| crystal | system | functional | remark | energetically favored charge state with E_F at the VBM of silicon [e] | defect charge state with the Fermi level at the Si conduction band edge [e] |
|---|---|---|---|---|---|
| O vacancy near the interface of HfO2/SiO2 on Si(001) | in HfO2 (amorphous), distance 2.7 Å to the first SiO2–HfO2 boundary, interface 2, site with 3-fold hafnium coordination | TASK | one site in one model; shallow levels aren't counted; a lower structure may be missing | 2 | 0.00 |
| oxygen vacancy (V_O) in the vicinity of the Al2O3/Si(001) interface | within the amorphous Al2O3 layer, 2.8 Å from its boundary with the upper (001) face of Si (interface 1), bonded neighbors of the site: 3 Al | r²SCAN | one site in one model; shallow levels aren't counted; a nearby site is lower; a lower state of another sort isn't counted; a lower structure may be missing | 2 | 0.00 |
| H_i close to the Si(001)–Si3N4 boundary | 1.6 Å into Si from interface 2, 2 Si bonds at q = +1, 1 Si bonds at q = -1 | HSE | one site in one model; shallow levels aren't counted | 1 | -1 |
| near-interface Si dangling bond with three Si neighbours in ZrO2/SiO2/Si(001) | depth 0.7 Å in the Si, lower (001) face against SiO2, interface 4 | r²SCAN | one site in one model; shallow levels aren't counted | 0.00 | -1 |
| interstitial H near the interface of SiO2 on Si(111) | 9.0 Å into the Si from interface 2, bonded to 2 Si at charge +1, bonded to 1 Si at charge -1 | HISS | one site in one model; shallow levels aren't counted | 1 | -1 |
| interstitial H near the interfaces of the Hf0.5Zr0.5O2/SiO2/Si(001) structure | in amorphous SiO2, 1.6 Å from interface 1 (SiO2 on the top Si(001) surface), bonded to 1 Si for q = +1 and 1 Si for q = -1 | TASK | one site in one model; shallow levels aren't counted; probably a metastable form; its depth differs with its charge | 1 | -1 |
| silicon vacancy (V_Si) in the vicinity of the Si(001)-Si4O5N2 interface | Δz = 3.3 Å into Si from interface 2, site with coordination 4 (all Si) | TASK | one site in one model; shallow levels aren't counted; includes a wider rearrangement of the stack; the carrier is trapped on other atoms nearby; probably a metastable form | 1 | -2 |
| Si DB backed by three Si atoms near the Si(001)/Si2N2O interface | d_int = 1.0 Å (in Si, from interface #2) | HISS | one site in one model; shallow levels aren't counted | 1 | -1 |
| near-interface O vacancy with incorporated N in the HfO2/Si(001) stack | 0.3 Å into the amorphous HfO2 from interface 1, the upper (001) face of Si against HfO2 | r²SCAN | one site in one model; shallow levels aren't counted; includes a wider rearrangement of the stack | 1 | -1 |